DFT results

Task: estimate the CHGNet 0.3.0 (machine-learned potential) result for La3FeAl2O9 [P-3m1] (+5.4% shear strain between [1-100] and [11-20]).
Answer: energy relative to the unstrained cell 6.732 meV/atom and shear stress 4.537 GPa